Computed values

formula & space group & case & functional & remark & result \\
\hline
interstitial H in amorphous In-Zn-O with an In/Zn atomic ratio of 2/1 & - & S6 (168-atom structural model) & HSE06 (relaxed in HSE06) + transition-state theory with r2SCAN prefactors & a learned potential made the glass; the activation energy is too high, to judge by measurements; the highest saddle's energy is only estimated & diffusion activation energy of the defect (charge state +1, 100–400 °C) 0.99 eV; log10 of the pre-exponential factor of the diffusion coefficient in cm²/s, q = +1, from 100 to 400 °C -2.0 \\
4H-SiC & - & boron atom occupying a carbon lattice site (B$_{C}$), 4H structure, k site of the C sublattice, charge-neutral defect, 1 unpaired spin & PBEsol & rough, as its electronic state depends on the k-points & d(B–Si) to the closest Si atom 1.92 Å; boron–silicon separation for the 2nd through 4th closest neighboring silicon atoms 1.94 Å \\
SrTiO$_3$ & Pm-3m & cubic perovskite structure, in tension along [100], other stresses relaxed & r2SCAN & in r2SCAN the structure is unstable, or nearly so, even before it's strained & volumetric strain at a tensile strain of 15% 9.1 %; volumetric strain at a tensile strain of 17.5% 10.8 %; volumetric strain at a tensile strain of 20% 12.5 %; volumetric strain at a tensile strain of 22.5% 14.3 %; volumetric strain at a tensile strain of 25% 16.1 %; volumetric strain at a tensile strain of 27.5% 18.0 % \\
a-Al$_2$O$_3$ (7.2 F/nm²) & - & O atom (bonded to O and Al of the surface) of adsorbed atomic O, coverage = 0.90/nm2 & PBEsol ΔSCF on r2SCAN+rVV10 geometries & not checked against measurements; one small patch, and a learned potential made the glass; the surface is metastable, as it has a lower form; a bond of the surface opens; less sure, as electrons probably drifted into a level that the hole pulls down & O 1s CLS relative to O coordinated to 2 H in an isolated H$_2$O molecule -1.20 eV \\
CuAu-ordered Ga$_{0.5}$Al$_{0.5}$As & P-4m2 & tin atom occupying a gallium lattice site (Sn$_{Ga}$), chemically ordered alloy, elemental reservoirs (Δμ$_i$ = 0 for all species) & rev-vdW-DF2 with HSE06 band edges & not checked against measurements & formation energy for E$_F$ in the middle of the band gap 0.98 eV; defect charge state q (E$_F$ at midgap) 1 e \\
second intermediate in the aqueous cleavage of the Si-Ge bond of Si(GeH3)(OH)2-GeH3 (a cluster model of SiGe) by HF with H3O⁺ & - & 3 further explicit waters, etchant at 1 mol/L, its parts already together, associative path; at this point: with the bond broken and a new group on the center & B3LYP-D4/C-PCM & - & length of the Si–Ge bond to the leaving group 4.209 Å; silicon–fluorine distance in the new bond 1.621 Å; angle of the new bond relative to the bond to the leaving group 83 degrees \\
SiH$_2$(SiH$_3$)-SiH$_3$ + OH⁻ + N(CH$_3$)$_4$⁺ (aqueous Si–Si cleavage, Si cluster model) & - & 3 more waters included explicitly, 1 mol dm⁻³ etchant with its components already associated, proceeds associatively & PBE0-D3(BJ)/SMD//B3LYP-D4 & this method missed its lab check; the change with temperature is unreliable & log10 of the Eyring rate constant per bond (s⁻¹) at 80 °C and 1 M preassociated etchant 2.7 \\
gas-phase dissociation Ag(CNMe) → Ag + CNMe & - & CNMe: methyl isocyanide & B2GP-PLYP-D3(BJ)//ωB97X-D3(BJ) & not checked against measurements & D_0 0.29 eV \\